amorphous Si23B9.7Li4.5O62.8 by r2SCAN (remark: a learned potential made the glass) => static dielectric constant 4.60
amorphous Si27.6Al6.9O65.5 by a learned potential => density 2.248 g/cm³, number density 67.38 atoms/nm³, mean coordination of the cations 4.016
amorphous Ta24Zr5.3O70.7 by r²SCAN+rVV10 (remark: a learned potential made the glass) => density 7.281 g/cm³, Young's modulus 98.3 GPa, mean coordination of the cations 5.78, mean bond length 1.990 Å, formation energy -3.12 eV/atom
amorphous Ge11Se50Te39 by r²SCAN with HSE06's shift (remark: a learned potential made the glass; this method failed a lab check: Tauc gap, between like materials) => theoretical Tauc gap 0.887 eV
amorphous Si64B36 oxynitride with 26% N by r2SCAN (remark: a learned potential made the glass) => static dielectric constant 4.31
amorphous As₀.₄Te₀.₁Se₀.₄₅S₀.₀₅ by r²SCAN+rVV10 (remark: a learned potential made the glass) => density 4.517 g/cm³, Young's modulus 15.7 GPa, mean coordination 2.41, mean bond length 2.455 Å, formation energy -0.0122 eV/atom
amorphous GeAsSbTe (atomic ratio Ge:As:Sb:Te = 46:5:19:30) by r²SCAN with HSE06's shift (remark: a learned potential made the glass; this method failed a lab check: Tauc gap, between like materials) => theoretical Tauc gap 0.341 eV
amorphous Ti13Hf12.3Zr8O66.7 by r²SCAN with HSE06's shift (remark: a learned potential made the glass) => theoretical Tauc gap 4.34 eV, refractive index at 633 nm 2.214
amorphous Al39Si35Mg26 oxide by r2SCAN (remark: a learned potential made the glass) => theoretical gap with tail states 4.24 eV
amorphous Ge19As13Se47.6S20.4 by r²SCAN+D3 (remark: a learned potential made the glass) => formation energy -0.138 eV/atom
amorphous Si17.9B13.7P3.5O65 by r2SCAN (remark: a learned potential made the glass) => static dielectric constant 3.82
amorphous SiSbTeSe (atomic ratio Si:Sb:Te:Se = 20:45:30:5) by r²SCAN with HSE06's shift (remark: a learned potential made the glass; this method failed a lab check: Tauc gap, between like materials) => theoretical Tauc gap 0.440 eV
amorphous B16.7Si13.1Y9.9O48.2N12 by r²SCAN+rVV10 (remark: a learned potential made the glass) => density 3.148 g/cm³, Young's modulus 85.1 GPa, mean coordination of the cations 4.18, mean bond length 1.846 Å, formation energy -2.63 eV/atom
amorphous Si15.9Al15.5Mg6.9O61.8 by HSE06 (remark: a learned potential made the glass) => theoretical gap with tail states 5.34 eV
amorphous GeSbTeSe (atomic ratio Ge:Sb:Te:Se = 13:25:25:37) by r²SCAN with HSE06's shift (remark: a learned potential made the glass) => refractive index at 1550 nm 3.501
amorphous Al19.7Si12.3B9O41.9N17.1 by r²SCAN+rVV10 (remark: a learned potential made the glass) => density 2.803 g/cm³, Young's modulus 137 GPa, mean coordination of the cations 3.91, mean bond length 1.708 Å, formation energy -2.38 eV/atom